Computed values

Ca2CuAu3Ga4 in P-4m2, No. 115 by DFT-r2SCAN -> mean Ca Bader volume 14.3 Å^3, mean Cu Bader volume 17.1 Å^3, mean Au Bader volume 27.4 Å^3, mean Ga Bader volume 17.0 Å^3